Calculated properties

Within r2SCAN+rVV10, the band of the O-H stretch of weakly hydrogen-bonded OH bonded to Si (the higher in wavenumber of 2 such; one mode per cell) at the reacting site after the step O-SiMe3* + MoO2Cl2 → O-MoO2Cl* + SiMe3Cl (earlier: SiMe3(NMe2) binds at O-H and loses NMe2 as HNMe2) on α-cristobalite SiO2(101) with 4.9 single silanols per nm² (1.6 nm² cell) (remark: the product may have lower forms) is found to have a mean bond distance of the stretching bonds of 0.963 Å, a longitudinal interatomic force constant (Cartesian IFC) of the bond of 49.3 eV/Å² and a hydrogen-to-oxygen distance in the hydrogen bond of 2.46 Å.